Computed values

* Si(100)-(2×1), with one H on each dimer atom versus amorphous SiO2 with 4.1 OH per nm², initial uptake of MoCl5 after the inhibitor butylphosphonic acid (100 Pa; a layer with a one-molecule gap in each cell wherever it stays), precursor at 10 Pa: transition-state theory on HSE06-D3(BJ)//r2SCAN+rVV10 (no better than guessing on published processes) (remark: r2SCAN+rVV10 missed its lab check on sticking probabilities; first steps on ideal surfaces, not a film's selectivity; one patch of a glass that a learned potential made; the slab has a lower form; this approach missed its lab check on selectivity) log10 of the ratio of the uptake rate on H-terminated Si to that on SiO₂ at 250 °C -1.5, log10 of the ratio of the uptake rate on H-terminated Si to that on SiO₂ at 400 °C -1.9, log10 of the ratio of the uptake rate on H-terminated Si to that on SiO₂ at 550 °C -2.1